Calculated properties

We ran scalar-relativistic ωB97M-V on a single gas-phase pair of neutral Si and Hf atoms (lowest electronic state found, classical scattering by the repulsive part of the potential, by centre-of-mass energy) (remark: not checked against measurements) and found that its MTCS at 100 eV is 3.94 Å², its MTCS at 300 eV is 2.40 Å², its MTCS at 1000 eV is 1.23 Å² and its MTCS at 3000 eV is 0.625 Å². We ran HSE on interstitial O in a stack of orthorhombic Hf0.5Zr0.5O2 between TiN(111) electrodes with 5.6 more O per nm² (7.5 Å from the electrode's outer plane at interface 1, in the orthorhombic Hf0.5Zr0.5O2, 6.3×10¹³ per cm²) (remark: one site in one model; run without spin) and found that its defect charge state q at the Fermi level of the electrode is -2 e, its defect-to-electrode electron transfer (Bader charge analysis) is -0.87, its shortest bond length of the O atom, to Hf is 2.02 Å and its qB(O), the net Bader charge is -1.35 e. When the etch step *AsH + HF(g) → F (on 1 Ga) + *AsH-H (HF splitting its H-F bond) on GaAs(110), with one OH on each top Ga and one H on each top As (1.35 nm² cell) is calculated with RPBE//r2SCAN+rVV10 (remark: not checked against measurements; the surface is metastable, as it has a lower form), the adsorption energy E_ads prior to reaction, with negative values for exothermic adsorption is -0.51 eV and the E(product) − E(separated reactants) is 0.68 eV. When an O atom (bonded to H and C, and to Hf of the surface; donating an H bond to O) of intact adsorbed MeOH on (-111)-oriented monoclinic HfO2 after surface hydroxylation (2.3 × 10¹⁴ terminal and 2.3 × 10¹⁴ bridging OH groups/cm²) (coverage 0.76 per nm²) is calculated with r2SCAN ΔSCF on r2SCAN+rVV10 geometries (remark: not checked against measurements), the ΔBE(O 1s) vs. O bonded to H and C in MeOH(g) is -1.11 eV, the initial-state part of the O 1s shift (relative to O bonded to H and C in gaseous MeOH) is 0.98 eV and the final-state (screening) part of the O 1s shift (relative to O bonded to H and C in gaseous MeOH) is -2.09 eV. We ran DFT-LDA on R-type 2L-BN in a sliding-induced stacking transition from Ab Bc to Ab Ca (at -4% biaxial strain, sites lettered from the bottom, anions in capitals) (remark: not checked against measurements; the LDA lacks long-range dispersion) and found that its interlayer binding energy per unit area is 10.49 meV/Å^2. When gaseous WH2⁻ (sextet, anion of: tungsten dihydride) is calculated with ωB97X-D3(BJ), the harmonic vibrational frequency of mode 1 of 4 (ascending order) is 152 cm⁻¹, the harmonic vibrational frequency of mode 2 of 4 (ascending order) is 152 cm⁻¹, the harmonic vibrational frequency of mode 3 of 4 (ascending order) is 1292 cm⁻¹ and the harmonic vibrational frequency of mode 4 of 4 (ascending order) is 1552 cm⁻¹. We ran LAK on r2SCAN geometries on an O atom (bonded to 1 In, 1 Ga and 1 Zn; 2.49 Å from the defect) at interstitial H (charge -1; as a hydroxyl; nearest metals Zn at 2.5 Å, Ga at 2.5 Å, In at 2.8 Å, Zn at 2.8 Å and In at 3.0 Å) in amorphous In-Ga-Zn oxide (In:Ga:Zn = 2:2:1) (remark: such values missed their lab check; a learned potential made the glass; metals trap two of the electrons, and in HSE06 such forms are almost never as stable as charge +1) and found that its ¹⁷O quadrupole coupling C_Q (eQV_zz/h) is 4.66 MHz. We ran r²SCAN on Mg on Zn's site next to Sn on Ga's site in InGaZnO4 [P2/m] (Ga and Zn ordered in rows, charge +1, atom: O with 1 Ga at 1.91 Å, 1 Mg at 1.99 Å, 1 Sn at 1.99 Å and 1 Zn at 2.41 Å, 2.0 Å from the defect) and found that its net Bader charge on O in the ground state is -1.35 e and its Bader charge difference Δq of O (defective minus pristine crystal) is -0.05 e. We ran ωB97M-V/SMD//B3LYP-D4 on the aqueous cleavage of the Ti-N bond of Ti(OOH)(OH)2-NHTi(OH)3 (a cluster model of titanium nitride in peroxide) by H3PO4 (3 further explicit waters, etchant at 1 mol/L, a path on which the metal first binds the new group) (remark: this method missed its lab check; includes the metal's uptake of water; the metal may hold too few waters; forms with a further bridge, which can be much lower, were left out) and found that its electronic energy of the exit-channel complex relative to the separated-reactant asymptote is -154.4 kJ/mol. When the reaction SiBr4* → SiBr3* + Br* on Si-terminated ZrSi2(021) (axes c < a < b) is calculated with optB88-vdW//rev-vdW-DF2 (remark: the same calculation in rev-vdW-DF2 missed its lab check), the activation energy from the adsorbed reactant is 0.12 eV and the ETS relative to the gas-phase reactant is -0.49 eV. We ran HSE on interstitial H near the interface of SiO2 on the polar faces of GaN (2.2 Å into the GaN from interface 2, the N face, (000-1), of GaN against SiO2, bonded to 1 N at charge +1, bonded to 3 Ga at charge -1) (remark: one site in one model; this method missed its lab check) and found that its effective correlation energy U (negative for negative-U behavior), charge state 0 is -2.73 eV. When the gas-phase dissociative ionization e⁻ + PhCN → Ph⁺ + CN + 2 e⁻ (parent molecule: benzonitrile) is calculated with CCSD(T)//ωB97X-D3(BJ), the reaction threshold energy from thermochemistry at 0 K is 13.97 eV. When a C atom (in C4H11OSi; bonded to 3 H and Si; one of 2 alike) of the adsorbed product of the step O-H* + SiMe3(OEt) → O-SiMe2(OEt)* + CH4 on OH-terminated α-cristobalite SiO2(101) bearing 4.9 single Si–OH groups per square nanometer (coverage 0.61 per nm²) is calculated with HSE06 ΔSCF on r2SCAN+rVV10 geometries (remark: not checked against measurements; the product may have lower forms), the core-level C 1s binding-energy shift (relative to C bonded to 3 H and Si in gaseous SiMe3(OEt)) is 0.33 eV. We ran HSE on Mg_Ga-v_Ga in α-GaN (charge -1, spin 3/2, about C1 symmetry, nucleus: Ga with 4 N at 1.93 to 1.95 Å, 3.85 Å from the atom with the most spin) (remark: the isotropic part lacks core polarization) and found that its Fermi contact term for ⁶⁹Ga is -33.0 MHz and its axial hyperfine coupling constant b of ⁶⁹Ga (with A∥ = a + 2b) is -0.41 MHz. We ran HSE06 (partly with r2SCAN force constants) + T-matrix and Boltzmann transport on nitrogen vacancies in wurtzite AlN [P6_3mc, No. 186] (charge +1, no free-carrier scattering, averaged over directions) (remark: the same calculation in r2SCAN missed its lab check on dopants that give free carriers; the defect's scattering is probably a little low; a lower structure may have been missed; this charge state may not be the stable one) and found that its threshold defect concentration (10% decrease in lattice thermal conductivity κ_lat, 300 K) is 7.9e+18 per cm³ and its threshold defect concentration (50% decrease in lattice thermal conductivity κ_lat, 300 K) is 1.3e+20 per cm³. When the gas-phase reaction [YMe3]2 → 2 YMe3 is calculated with r2SCAN-D4//PBE0-D3(BJ) (remark: not checked against measurements), the 298 K dissociation enthalpy is 226.3 kJ/mol. When the reaction Zr(NMe2)4 → C8H23N4Zr* + H* (by C-H scission, on the surface's metal atoms; Zr(NMe2)4 = tetrakis(dimethylamido)zirconium) at a full inhibitor layer of acetic acid (bound by AcOH → C2H3O2* + ½ H2; 5.6 per nm²) on TiN(100) (clean surface) (1.78 nm² cell, gas at 10 Pa) is calculated with transition-state theory on rev-vdW-DF2//r2SCAN+rVV10 (remark: not checked against measurements; from a constrained structure, not a true saddle; its electronic state is in doubt; the final products' energy is unknown; with estimated vibrations), the log10 of the site-normalized net reaction rate in s⁻¹ at 150 °C, with competing channels neglected is -39.6, the log10 of the site-normalized net reaction rate in s⁻¹ at 250 °C, with competing channels neglected is -33.5 and the log10 of the site-normalized net reaction rate in s⁻¹ at 350 °C, with competing channels neglected is -29.4. When the reaction Ru(EtCp)2 → C14H17Ru* + H* (by C-H scission; Ru(EtCp)2 = bis(ethylcyclopentadienyl)ruthenium) at a full inhibitor layer of butanethiol (bound by BuSH → C4H9S* + ½ H2; 5.9 per nm²), less one molecule per cell, on bare Mo(110) (1.54 nm² cell) is calculated with optB88-vdW//r2SCAN+rVV10 (remark: not checked against measurements; the inhibitors move aside, over an unknown barrier), the reaction energy before product desorption, relative to the separated reactants is 0.26 eV. When a surface Ir atom (bonded to 9 Ir, and to Al of the adsorbate; 1.3 Å below the adsorbate-free surface's top heavy atom) beside reacted AlMe2Cl (split into CH3AlCl (on Ir and O) and CH3 (on O)) on Ir(111), with a quarter layer of O in fcc hollows (2×2) (coverage 0.98 per nm²) is calculated with PBEsol ΔSCF on r2SCAN+rVV10 geometries (remark: its lab check passed, but had no case like this; other products may be lower), the BE(Ir 4f7/2) relative to the Fermi edge with single-line experimental calibration is 60.43 eV and the Ir 4f7/2 chemical shift referenced to the substrate's own Ir 4f7/2 line is -0.38 eV. When Sn segregated at the Σ7 (321)[-111] symmetric tilt grain boundary in fcc Au (one solute atom per 0.95 nm²) is calculated with r²SCAN (remark: not checked against measurements), the ΔE_seg,FS from substitutional bulk Au, solute in as-cleaved position, negative if bound is -0.89 eV. When an In atom (bonded to 5 O; 3.81 Å from the defect) at interstitial H (charge +1; as a hydroxyl; nearest metals Zn at 2.5 Å, In at 2.6 Å, Zn at 2.6 Å, Zn at 2.6 Å and Zn at 2.6 Å) in a-InZnO (In:Zn = 1:3) is calculated with LAK on r2SCAN geometries (remark: such values missed their lab check, which had only other elements; a learned potential made the glass), the quadrupole coupling constant C_Q of ¹¹⁵In is 122 MHz. We ran r2SCAN+rVV10 on a full inhibitor layer of diethyl sulfide (bound by Et2S → C2H5S* + C2H5*) on clean tungsten (110) surface (1.48 nm² cell, 2.7 molecules per nm²) and found that its workfunction is 2.74 eV. We ran r2SCAN+rVV10//rev-vdW-DF2 on the reaction Al(iPr-amd)(C2H5)* → Al(iPr-amd)* + C2H5* on Al/Co-terminated CoAl(110) (iPr-amd: N,N'-diisopropylacetamidinate) (remark: this method puts whole depositions too far uphill; the slab's lower magnetic state isn't used) and found that its energy of reaction with all species adsorbed separately is -0.64 eV. When the point defect W_Cu in cubic Cu2O [Pn-3m, No. 224] is calculated with r2SCAN with HSE06 band edges, the highest stable charge state is 1 e and the lowest thermodynamically stable charge state is -1 e.